Computed values

Compound & Space group & Case & Method & Result & experiment \\
\hline
quaternary Heusler CoMnNiSn & - & -1% biaxial strain in the (001) plane & HSE06 & electronic DOS in a window of about ±0.2 eV centered on the Fermi energy 0.160 states/eV per atom; spin polarization ratio near the Fermi energy 53.21 %; max. atomic spin moment m$_{s}$ 4.111 Bohr magnetons; ΔE vs. the undeformed cell 1.277 meV/atom; direction-averaged in-plane stress σ$_{ip}$ (positive for tension) -1.709 GPa & - \\
hexagonal AuZn$_{4}$Zr & P6/mmm, no. 191 & - & HSE06 & electronic DOS in a window of about ±0.2 eV centered on the Fermi energy 0.359 states/eV per atom & - \\
tetragonal PRuSr & P4/nmm, no. 129 & - & HSE06 & electronic DOS in a window of about ±0.2 eV centered on the Fermi energy 0.427 states/eV per atom & - \\
orthorhombic AuSr$_{2}$ & Pnnm, no. 58 & -1.2% biaxial strain in the (010) plane & r2SCAN & electronic DOS in a window of about ±0.2 eV centered on the Fermi energy 0.586 states/eV per atom; ΔE vs. the undeformed cell 1.010 meV/atom; direction-averaged in-plane stress σ$_{ip}$ (positive for tension) -0.379 GPa & - \\
tetragonal AuTi$_{3}$ & P4/mmm, no. 123 & +2% biaxial strain in the (001) plane & PBEsol & electronic DOS in a window of about ±0.2 eV centered on the Fermi energy 0.957 states/eV per atom; average Fermi velocity 2.288 10⁵ m/s; ΔE vs. the undeformed cell 1.529 meV/atom; direction-averaged in-plane stress σ$_{ip}$ (positive for tension) 0.721 GPa & - \\
LuGa3Al2 & P-3m1 & - & WC & electronic DOS in a window of about ±0.2 eV centered on the Fermi energy 0.218 states/eV per atom & - \\
trigonal Au$_{2}$Ga$_{2}$GdSr & P-3m1, no. 164 & - & v2-sregTM & electronic DOS in a window of about ±0.2 eV centered on the Fermi energy 0.567 states/eV per atom; spin polarization ratio near the Fermi energy -14.88 %; max. atomic spin moment m$_{s}$ 6.850 Bohr magnetons & - \\
VPt3 & Pm-3m & -1% uniaxial strain along [111] & PBEsol & electronic DOS in a window of about ±0.2 eV centered on the Fermi energy 1.062 states/eV per atom; spin polarization ratio near the Fermi energy 73.84 %; max. atomic spin moment m$_{s}$ 1.423 Bohr magnetons; ΔE vs. the undeformed cell 1.798 meV/atom; tension-positive uniaxial stress -4.047 GPa & unstrained VPt3 (phase not stated): ordered moment = 1 μB (for V, 1.7 K, atomically ordered) \\
monoclinic GeSiW$_{2}$ & P2/m, no. 10 & - & HSE06 & electronic DOS in a window of about ±0.2 eV centered on the Fermi energy 0.505 states/eV per atom; average Fermi velocity 7.911 10⁵ m/s; modulus of rigidity (Hill average) 77.36 GPa; Hill Young's modulus E$_{H}$ 208.0 GPa; Poisson's ratio (Hill) 0.344; longitudinal sound velocity v$_{l}$ (polycrystalline) 4.989 km s⁻¹ & - \\
BP & P63/mmc & - & TM & electronic DOS in a window of about ±0.2 eV centered on the Fermi energy 0.251 states/eV per atom; average Fermi velocity 10.60 10⁵ m/s; energy relative to zinc blende 1099 meV/atom & - \\
Cu2In & Cmcm & +1.5% biaxial strain in the (001) plane, other dimensions held & PBEsol & electronic DOS in a window of about ±0.2 eV centered on the Fermi energy 0.283 states/eV per atom; ΔE vs. the undeformed cell 3.695 meV/atom; direction-averaged in-plane stress σ$_{ip}$ (positive for tension) 2.594 GPa & - \\
CaAg4P2 & Cmmm & at 2.5 GPa & rev-vdW-DF2 & electronic DOS in a window of about ±0.2 eV centered on the Fermi energy 0.253 states/eV per atom & - \\
trigonal Fe$_{5}$Sn & P-3m1, no. 164 & - & SOGGA11 & electronic DOS in a window of about ±0.2 eV centered on the Fermi energy 0.845 states/eV per atom; spin polarization ratio near the Fermi energy -29.90 %; max. atomic spin moment m$_{s}$ 2.492 Bohr magnetons & - \\
FeRh2In & P4/mmm & -1.5% uniaxial strain along [100] & r²SCAN+rVV10 & electronic DOS in a window of about ±0.2 eV centered on the Fermi energy 0.509 states/eV per atom; average Fermi velocity 3.709 10⁵ m/s; spin polarization ratio near the Fermi energy -37.00 %; max. atomic spin moment m$_{s}$ 3.469 Bohr magnetons; ΔE vs. the undeformed cell -0.197 meV/atom; tension-positive uniaxial stress -0.827 GPa & - \\
cubic InMgScY & F-43m, no. 216 & - & r²SCAN+rVV10 & electronic DOS in a window of about ±0.2 eV centered on the Fermi energy 0.704 states/eV per atom; average Fermi velocity 3.017 10⁵ m/s & - \\
cubic AuTiZn$_{2}$ & F-43m, no. 216 & on the lattice of TiPdZn2 & LDA & electronic DOS in a window of about ±0.2 eV centered on the Fermi energy 0.461 states/eV per atom; average Fermi velocity 4.210 10⁵ m/s & - \\